DFT results

monoclinic hafnium oxide, (Lu$_{Hf}$ + Si$_{Hf}$) complex by PBE0 -> trap level E$_{t}$ − E$_{v}$ (0/1−) 1.36 eV
tetragonal silicon disulfide, point defect Si$_{S}$ by HSE06 (remark: further charges may be stable) -> trap level E$_{t}$ − E$_{v}$ (0/1−) 2.67 eV, trap depth E$_{c}$ − E$_{t}$ (0/1−) 1.53 eV, trap level E$_{t}$ − E$_{v}$ (1−/2−) 4.07 eV, trap depth E$_{c}$ − E$_{t}$ (1−/2−) 0.14 eV
ordered CdTe$_{0.75}$Se$_{0.25}$ in P$\bar{4}$3m, point defect Li$_{Cd}$ by r2SCAN+rVV10 with HSE06 band edges -> trap level E$_{t}$ − E$_{v}$ (0/1−) 0.08 eV, trap depth E$_{c}$ − E$_{t}$ (0/1−) 1.36 eV